tetragonal PdZr2Sc (I4/mmm) was studied in r²SCAN, where its energy of formation equals -0.38 eV/atom.